Simulation summary

Ag₂PO₄ [Fddd], S(P), 1 in 6 | AM05 | density of states within about 0.4 eV of the Fermi energy: 0.339 states/eV per atom
Ta-Ru-Co compound Ta₂RuCo₅ [Cmmm] | r²SCAN | density of states within about 0.4 eV of the Fermi energy: 0.916 states/eV per atom | polycrystalline shear modulus in the Voigt-Reuss-Hill approximation: 144.7 GPa | E_Hill: 369.2 GPa | Poisson's ratio from the Hill-averaged bulk and shear moduli: 0.276 | polycrystalline longitudinal sound velocity: 6.018 km s⁻¹ | polycrystalline shear wave velocity: 3.350 km s⁻¹
HfZrCTe [P-3m1], neutral Va(C) (next to 6 Zr), 32-atom cell | r²SCAN | density of states within about 0.4 eV of the Fermi energy: 0.351 states/eV per atom
La-Rh-Ga compound La₄RhGa₃ [Pmm2], Sc(La) (next to 7 Ga), 1 in 16 | r2SCAN+SOC | density of states within about 0.4 eV of the Fermi energy: 0.858 states/eV per atom